At the r2SCAN meta-GGA level, CaAg6Ge2 [P4/mmm, No. 123] shows a volume-normalized absorption cross section of a small nanosphere in water (400–700 nm) of 21 μm²/μm³ and a volume-normalized absorption cross section of a small nanosphere in water (700–1350 nm) of 6.3 μm²/μm³. According to HSE06 hybrid DFT, KAg2CuCl6 [P1] has a calculated band-gap energy of 0.00 eV. At the r2SCAN+rVV10 level, ordered Cs0.25K0.75I [P2/c, No. 13] shows a cell volume per atom of 46.4 Å³ per atom. According to r2SCAN meta-GGA, Ag2SeO4 [Fddd, No. 70] has a convex hull distance ΔE_hull of 0.0 meV/atom, a cohesive energy of the solid of 3.34 eV/atom and a ρ of 5.77 g/cm^3.